Compound & Case & Theory & Remark & Transition-state energy relative to the adsorbed reactant [eV] \\
\hline
the reaction Ti(C6H6)* → Ti* + C6H6* on Si/Ti-terminated C54-TiSi2(131) (axes a < b < c) & - & RPBE//rev-vdW-DF2 & a much lower path may exist; only an estimate, as no saddle converged & 1.44 \\
the reaction Mo((CH3)3CN)2(N(CH3)2)2* → Mo((CH3)3CN)2(CH3NCH2)(N(CH3)2)* + H* on Mo(321) precovered with 7.8 H per nm² & 1.67 nm² cell & RPBE//rev-vdW-DF2 & the reactant is unbound in this method, so this means little & 0.86 \\
decomposition of surface-bound cyclo[CH(SiI₂)CHCHCHCH] to surface cyclopentadienyl and surface SiI₂ on CoSi₂(110) terminated by both Co and Si & - & optB88-vdW//rev-vdW-DF2 & the same calculation in rev-vdW-DF2 missed its lab check; further bonds break past the saddle & 0.76 \\
elementary step CN_ads → C_ads + N_ads at the Al-terminated NiAl(100) surface & - & optB88-vdW//rev-vdW-DF2 & the same calculation in rev-vdW-DF2 missed its lab check & 1.62 \\
CH₃C(CH)CH₂* dissociating to CH₃CCH₂* + CH* on Al/Cu-terminated η2 CuAl(001) in the b < c < a axis convention & - & optB88-vdW//rev-vdW-DF2 & the same calculation in rev-vdW-DF2 missed its lab check & 2.35 \\
dissociation of adsorbed SiIN(C(CH₃)(NCH(CH₃)₂))(CH(CH₃)₂) into adsorbed iPr-amd and adsorbed SiI on the Ni/Si-terminated NiSi(010) surface (axes b < a < c) & iPr-amd: N,N'-diisopropylacetamidinate & optB88-vdW//rev-vdW-DF2 & the same calculation in rev-vdW-DF2 missed its lab check; the surface itself rearranges; only an estimate, as no saddle converged & 0.24 \\
reaction Ir(MeCp)(chd)* → Ir(chd)* + (MeCp)* on Ir(211) precovered with 7.7 NH per nm² & 1.82 nm² cell, chd: 1,3-cyclohexadiene & optB88-vdW//rev-vdW-DF2 & the same calculation in rev-vdW-DF2 missed its lab check on clean surfaces' barriers; an adsorbate's ring lies on the surface, and has nearly left its metal; the barrier may be far too high, as the path may not begin at the reactant's lowest pose & 0.79 \\
bond scission of adsorbed CH₃N(CH)CH₂ that gives CH₃NCH₂* and CH* on the Al-terminated (101̄1) surface of Ni₂Al₃ & - & r2SCAN+rVV10//rev-vdW-DF2 & the same calculation in rev-vdW-DF2 missed its lab check & 1.16 \\